Simulation summary

Within optB88-vdW, monoclinic Hf₂TaC₃ (C2/m, no. 12) (C2/m-ordered, unlike-pair fraction 44%) (remark: doubtful: it includes the strain energy of another functional's geometry) is found to have an energy relative to the C2/m order with 50% unlike pairs of -6.736 meV/atom.